Crystal & System & Method & Remark & Result \\
\hline
film of BaGe$_6$ on InAs(100) & - & DFT-r2SCAN & - & interfacial energy -0.63 J m-2 \\
antifluorite Rh$_2$P(100)/hexagonal WS$_2$(0001) interface & - & r2SCAN+rVV10 & this method failed a lab check: work of separation & separation work 1.92 J m-2 \\
Pb(111)/baddeleyite-type ZrO$_2$($\bar{1}$11) interface & - & r2SCAN+rVV10 & - & metal–substrate distance 2.48 Å \\
SiC(110) (F$\bar{4}$3m)/cubic Rb$_2$S(110) heterojunction & - & r2SCAN+rVV10 with HSE06 band edges & - & valence band discontinuity ΔE$_v$ (positive if higher in SiC) 0.45 eV; conduction band discontinuity ΔE$_c$ (positive if higher in SiC) -0.29 eV \\
film of Hf$_2$Au on InGaP$_2$(110) & - & DFT-r2SCAN & - & interfacial energy -0.09 J m-2 \\
amorphous Ta0.8Mg0.2O1.34N0.57 on GaN & - & r2SCAN with hybrid band edges & a learned potential made the glass & ΔE$_v$ (barrier for holes from GaN into Ta$_{0.8}$Mg$_{0.2}$O$_{1.34}$N$_{0.57}$) 0.063 eV \\
crystalline HfZrC$_2$–a-HfSiO$_4$ interface & - & r2SCAN with HSE06 band edges & a learned potential made the glass; doubtful & φ$_{Bp}$ 3.999 eV \\
film of La$_3$S$_4$ on β-Ga$_2$O$_3$(001) & - & r2SCAN with HSE06 band edges & this method failed its lab check & φ$_{Bn}$ -0.05 eV; φ$_{Bp}$ 4.24 eV \\
rhombohedral NaScO$_2$(10$\bar{1}$4)/orthorhombic ScAlN$_2$(010) [wurtzite (10-10)] heterojunction & - & r2SCAN+rVV10 with HSE06 band edges & - & valence band discontinuity ΔE$_v$ (positive if higher in NaScO$_2$) -2.14 eV; conduction band discontinuity ΔE$_c$ (positive if higher in NaScO$_2$) -0.56 eV \\
Li(110) on ReB2(10−10) (rhenium diboride structure) & - & r2SCAN+rVV10 & - & ideal work of separation (W$_{sep}$) 3.14 J m-2; interfacial work of adhesion (bounded above by 2γ of the metal) 1.10 J m-2; Young contact angle θ$_Y$ 0 degrees; metal–substrate distance 1.66 Å \\
tetragonal LaOF(101)/orthorhombic MgTe$_2$O$_5$(010) interface & - & r2SCAN+rVV10 & - & separation work 0.82 J m-2; shortest interatomic distance across the interface 1.96 Å; interface dipole -0.27 eV \\
B in place of Si at the interface of TiN(001) on Si(001) & 1.35×10¹⁴ per cm² & DFT-r2SCAN & an idealized interface; this method failed its lab check & impurity energy at the interface relative to the Si interior -0.58 eV; n-SBH shift relative to the undoped interface 0.18 eV \\
triclinic HfZrO$_4$(101)/cubic NiAl(110) interface & - & r2SCAN+rVV10 & this method missed its lab check & bulk static dielectric constant of the film material along the film normal 17.3; bulk-crystal electronic permittivity of the film material in the film's out-of-plane direction 4.57 \\
monolayer GeS stacked on monolayer GaSe & - & r2SCAN+rVV10 & - & interlayer binding energy per unit area 15.32 meV/Å^2; d$_{int}$ 3.39 Å; interface dipole 0.093 eV \\
TiN on ZnS(001) & - & DFT-r2SCAN & - & interfacial energy 1.26 J m-2 \\
chalcopyrite AgAlTe$_2$(110)/chalcopyrite CuInTe$_2$(110) heterojunction & - & r2SCAN+rVV10 with dielectric-dependent hybrid r2SCAN band edges & not checked against measurements & valence band discontinuity ΔE$_v$ (positive if higher in AgAlTe$_2$) -0.64 eV; conduction band discontinuity ΔE$_c$ (positive if higher in AgAlTe$_2$) 0.87 eV \\
I4/m Ba2CaWO6(112) on C2/m SrBi2O4(100) & - & r2SCAN+rVV10 & - & separation work 0.64 J m-2; shortest interatomic distance across the interface 2.42 Å; interface dipole 0.51 eV \\
cubic LiZn(100)/tetragonal Cu$_2$ZnSiTe$_4$(001) interface & - & r2SCAN+rVV10 & this method failed a lab check: work of separation & separation work 1.00 J m-2 \\
Si$_{0.75}$Ge$_{0.25}$/Si(110) heterostructure with an interfacial Ge or Si atom replaced by N & areal density 1.19 × 10¹⁴ cm⁻² & DFT-r2SCAN & another sort of site lies lower; the alloy is an ordered stand-in & impurity energy at the interface relative to the Si interior -0.17 eV; impurity segregation energy (interface minus bulk Si$_{0.75}$Ge$_{0.25}$) 0.04 eV; partition energy ΔE$_{part}$ (Si$_{0.75}$Ge$_{0.25}$ − Si) -0.21 eV; band offset shift (Si$_{0.75}$Ge$_{0.25}$ − Si) -0.01 eV \\
CuS2 on InAs(110) & - & r2SCAN with HSE06 band edges & this method failed its lab check & φ$_{Bn}$ -0.44 eV; φ$_{Bp}$ 0.69 eV \\
bcc W(100)/monoclinic B$_4$C(010) interface & - & r2SCAN+rVV10 & this method failed a lab check: work of separation & separation work 5.94 J m-2 \\
Cmcm VB(010) on F-43m CdSe(110) & - & r2SCAN+rVV10 & - & shortest interatomic distance across the interface 2.53 Å; interface dipole -0.46 eV \\
CoRh–a-ZrO$_2$ interface & - & DFT-r2SCAN & a learned potential made the glass & metal work function after separation from the dielectric 4.724 eV; unrelaxed W$_{sep}$ 2.119 J m-2 \\
Tl3Nb on amorphous ZrO2 & - & r2SCAN with HSE06 band edges & a learned potential made the glass; doubtful & φ$_{Bp}$ 3.941 eV \\
Ga(010)/Sr-terminated SrVO$_3$(001) interface & - & r2SCAN+rVV10 & - & ideal work of separation (W$_{sep}$) 0.86 J m-2; interfacial work of adhesion (bounded above by 2γ of the metal) 0.86 J m-2; Young contact angle θ$_Y$ 110 degrees \\
cubic Ir(100)/orthorhombic NiSi(001) interface & - & r2SCAN+rVV10 & - & separation work 5.13 J m-2; shortest interatomic distance across the interface 2.30 Å; Φ(Ir) − Φ(NiSi) 1.11 eV \\
hexagonal NbN(10$\bar{1}$0)/rhombohedral TlBiTe$_2$(10$\bar{1}$4) interface & - & r2SCAN+rVV10 & - & shortest interatomic distance across the interface 2.82 Å; interface dipole 0.84 eV \\
interfacial Mg occupying the Ga site at the Pt(001)/GaN(0001) contact & areal density 1.42 × 10¹⁴ cm⁻² & DFT-HSE06 & the cell has a built-in field; a lone dopant may differ; an idealized interface; the same calculation in r2SCAN failed its lab check on Si and Ge & Schottky barrier height for electrons 2.30 eV; Schottky barrier height for holes 0.90 eV \\
epitaxial Ba$_x$Sr$_{1-x}$O (x = 0.75)/Si(100), with 0 added O atoms & - & r2SCAN with HSE06 band edges & this method failed its lab check & ΔE$_v$ (barrier for holes from Si into Ba$_{0.75}$Sr$_{0.25}$O) 1.95 eV; E$_c$(Ba$_{0.75}$Sr$_{0.25}$O) − E$_v$(Si) 1.47 eV \\
LaYO3/LaSc0.25Lu0.75O3 on LaSc0.25Lu0.75O3(001) & - & a dielectric-dependent hybrid + spin-orbit coupling & - & valence band discontinuity ΔE$_v$ (positive if higher in LaYO$_3$) -0.424 eV; calculated bandgap of LaYO$_3$ 6.877 eV; calculated bandgap of LaSc$_{0.25}$Lu$_{0.75}$O$_3$ 6.296 eV \\
fcc Co(100)/tetragonal AgAlS$_2$(103) interface & - & r2SCAN+rVV10 & - & shortest interatomic distance across the interface 2.21 Å; interface dipole -1.53 eV \\
a-Zn$_{0.9}$Ta$_{0.1}$O$_{0.7}$N$_{0.3}$/GaN & - & dielectric-dependent PBE0 & a learned potential made the glass & calculated E$_g$ (insulator) 2.599 eV \\